compound & functional & preferred charge state when the Fermi level lies at the middle of the band gap [e] & most positive stable charge state [e] & most negative stable charge state [e] \\
\hline
Ni adatom adsorbed above the outer Se atomic plane of free-standing monolayer Janus 2H-MoSSe & dielectric-dependent range-separated hybrid r2SCAN & 0.00 & 1 & 0.00 \\
Al at the Ge site of monolayer GeSe in its puckered, phosphorene-type phase (free-standing) & dielectric-dependent range-separated hybrid r2SCAN & 0.00 & 1 & -1 \\